Simulation summary

compound  symmetry  theory  g(E_F) [per eV per atom]
La3Ga  P21/m  r²SCAN  0.93